| Crystal | Space group | Case | Method | Remark | Result |
|---|---|---|---|---|---|
| monoclinic (P21/c) Hf0.5Zr0.5O2 with Gd on 18.8% of the cation sites and compensating vacancies on 4.69% of the O sites | - | stress-free, one quasi-random Hf13Zr13Gd6O61 cell | GGA-PBEsol | not checked against measurements | mean optical permittivity 4.92 |
| amorphous InGaZnO4 (cooled at 3 K/ps) | - | O atom (neighbours Ga at 1.81 Å (which has 4 O), Ga at 1.85 Å (4 O), Zn at 1.95 Å (4 O)), defect-free, quenched sample 4, 1 eV broadening, energy scale calibrated to ZnO's measured peak | r2SCAN with a full core hole | such values missed their lab check; a learned potential made the glass | onset of the O K-edge absorption (where the cross-section reaches 0.25 Mb) 532.54 eV; centroid of the O K-edge absorption (over 528 to 548 eV) 538.94 eV; peak energy of the O K-edge absorption (1st of 3 peaks) 534.3 eV; peak energy of the O K-edge absorption (2nd of 3 peaks) 537.9 eV; peak energy of the O K-edge absorption (3rd of 3 peaks) 542.1 eV |
| amorphous HfO2 with 6.7 OH per nm² | - | surface Hf atom (bonded to 6 O, and to As of the adsorbate; 3.3 Å below the adsorbate-free surface's top heavy atom) beside intact adsorbed AsH3, coverage 0.84 per nm² | r2SCAN on r2SCAN+rVV10 geometries | one small patch, and a learned potential made the glass | Bader charge of Hf (ground state) 2.59 e; Bader charge of Hf (with the core hole, counting its charge) 2.72 e |
| bare Cu(111) | - | Co atom (bonded to 7 C, and to Cu of the surface) of intact adsorbed CoCp(CO)2, coverage 1.14 per nm² | RPBE ΔSCF on r2SCAN+rVV10 geometries | not checked against measurements; less sure for a transition metal in a compound | core-level Co 2p3/2 binding-energy shift (relative to Co bonded to 7 C in gaseous CoCp(CO)2, after adding the adsorbate-free surface's work function) -2.60 eV |
| NH adsorbed on Ir(111) precovered with 7.8 NH per nm² | - | 1.03 nm² cell | rev-vdW-DF2 | - | net Bader charge on the adsorbate -0.58 e; work function change on adsorption -0.24 eV; highest harmonic wavenumber of the adsorbate 3294 cm-1 |
| ordered Hf₀.₅Zr₀.₅O₂ | Pc | hafnium–oxygen divacancy, polar orthorhombic phase, Hf and Zr in alternate (001) planes, charge -3, spin 1/2, on the O site with 2 Hf and 1 Zr at a mean 2.11 Å, about C1 symmetry, nucleus: O with 2 Hf at 2.11 to 2.24 Å and 2 Zr at 2.13 to 2.28 Å, 2.28 Å from the atom with the most spin | HSE | - | net p spin on the atom (in its PAW sphere) 0.006 electrons |
| C (carbon) | Fd3̄m | substitutional Re | r²SCAN | - | Bader charge of the Re atom (defect charge +1) 1.40 e; Bader charge of the Re atom (defect charge 0) 1.13 e; Bader charge of the Re atom (defect charge -1) 0.87 e |
| step ZnCl(ad) + H(ad) → HCl(ad) + Zn(ad) on the Rh (111) facet | - | - | harmonic transition-state theory on optB88-vdW//rev-vdW-DF2 | the same calculation in rev-vdW-DF2 missed its lab check on barriers; no saddle, and the path may rise further | log10 of the forward rate constant in s⁻¹ (200 °C, per site at unit coverages) 0.0; log10 of the forward rate constant in s⁻¹ (300 °C, per site at unit coverages) 2.4; log10 of the forward rate constant in s⁻¹ (400 °C, per site at unit coverages) 4.1; log10 of the backward rate constant in s⁻¹ (300 °C, per site at unit coverages) 12.6 |
| an isolated pair of neutral Ne and Xe atoms | - | lowest electronic state found, relative to the separate atoms | scalar-relativistic CCSD(T) | the same calculation in r2SCAN missed its lab check on noble gases' repulsion below 80 eV | interaction energy (3.25 Å apart) 0.024 eV |
| single Rh_Si defect 4.4 Å beneath the Si-terminated (111) surface of C54-TiSi₂ | - | crystal axes a, b, c in order of increasing length | RPBE on rescaled rev-vdW-DF2 geometries | the same calculation in rev-vdW-DF2 missed its lab check on pure metals; the clean surface is partly reconstructed | substitution energy (Rh taken from solid Rh, Si returned to solid Si) 0.39 eV |
| Nb at the coincidence interface of Mo(110) with N-terminated wurtzite AlN(000-1) | - | most stable site, one solute atom per 0.84 nm², matched at 6:5 surface cells, rotated by 19.5°, AlN strained by 1.4% and -0.6% | r²SCAN | an idealized interface, with no sites tried inside the AlN | shortest Nb-N distance from the solute 2.27 Å; shortest Nb-Mo distance from the solute 2.68 Å; shortest Nb-Al distance from the solute 2.87 Å; Bader charge of the Nb solute 0.93 e; Hirshfeld magnetic moment of the Nb solute 0.00 μB; Voronoi volume of the Nb solute 15.1 Å³ |
| dissociative attachment of a free electron to ClCN (gas phase, products CCl⁻ and N) | - | parent molecule: cyanogen chloride | PBE0-D3(BJ)//ωB97X-D3(BJ) | not checked against measurements | thermochemical threshold energy at 0 K 6.61 eV |
| isolated neutral H–Mn atom pair | - | state: lowest found, ratio: interaction energy / unscreened nuclear repulsion energy | scalar-relativistic r2SCAN | not checked against measurements | screening function (0.05 Å apart) 0.701; screening function (0.07 Å apart) 0.623; screening function (0.1 Å apart) 0.528; screening function (0.125 Å apart) 0.467; screening function (0.15 Å apart) 0.418; screening function (0.2 Å apart) 0.338 |
| an antiparallel bilayer of HfSe2 on ZrSe2 in AbC AcB stacking | - | sites lettered from the bottom, anions in capitals, strained to a common lattice | HSE06 on r2SCAN+rVV10 geometries | not checked against measurements | valence band maximum relative to the vacuum above (at Γ) -6.055 eV; share of the valence band maximum on layer 1 from the bottom 86 %; share of the valence band maximum on layer 2 from the bottom 14 %; conduction band minimum relative to the vacuum above (at M) -4.950 eV; share of the conduction band minimum on layer 1 from the bottom 100 %; share of the conduction band minimum on layer 2 from the bottom 0.00 % |
| erbium-doped ZrO₂ in the polar Pca2_1 phase, Er on 6.25% of cation sites with compensating V_O on 1.56% of O sites | - | (001) film, biaxial strain ε = -2%, one quasi-random cation arrangement in a Zr₃₀Er₂O₆₃ cell | r²SCAN | not checked against measurements | mean static permittivity (at fixed strain) 24.4; static permittivity normal to the film (at fixed strain) 28.2; mean optical permittivity 4.96; static permittivity along the long axis a (at fixed strain) 20.3; static permittivity along b (at fixed strain) 24.6; static permittivity along the polar axis c (at fixed strain) 28.2 |
| polar orthorhombic (Pca21) ZrO2 with Sr on 3.12% of the cation sites and compensating vacancies on 1.56% of the O sites | - | (001) film at +3% biaxial strain, one quasi-random Zr31SrO63 cell, single domain, axis 1 the long one and 3 along the polarization as counted from fluorite | r2SCAN+rVV10 | not checked against measurements | piezoelectric constant d33,f of a clamped film (along its normal) -8.78 pm/V |